First-principles data

| Crystal | Symmetry | System | Theory | Result |
|---|---|---|---|---|
| CaY2O4 | Fd-3m | - | AM05 | Poisson's ratio (Hill average) 0.318; longitudinal speed of sound in a polycrystal 6.414 km/s; transverse speed of sound in a polycrystal 3.313 km/s; elastic Debye temperature 440.9 K |
| C₆H₁₄N₂Te₁₀ | No. 2 | [100] axis strained uniaxially by -0.8% | HISS+SOC | calculated band gap 1.41 eV |
| Mg4ZnS5 | R3m | - | vdW-DF2 | formation energy -1.62 eV/atom |
| IrB | No. 63 | - | r2SCAN meta-GGA | longest distance from B to its first shell of neighbours 2.321 Å |
| AgRu | P4/mmm | on the lattice of AgCu | DFT (PBEsol) | density of states within about 0.2 eV of the Fermi level 1.425 states/eV per atom; mean Fermi velocity 3.465 10⁵ m/s |
| CdMg2ZnS4 | P3m1 | - | DFT (PBEsol) | lowest optical phonon at the zone centre (negative if imaginary) 40.38 cm⁻¹; mean electronic relative permittivity 5.045; long-wavelength refractive index (mean over directions) 2.246 |
| Fe₉Hf₂Sc | No. 166 | +4.5% biaxial strain parallel to (0001) | OFR2 | density of states within about 0.4 eV of the Fermi level 0.807 states/eV per atom; spin polarisation near the Fermi level 0.23 %; largest spin moment on one atom 2.280 μB |
| Al2TaN3O | Immm | - | r2SCAN meta-GGA | volume 12.0 Å³/atom |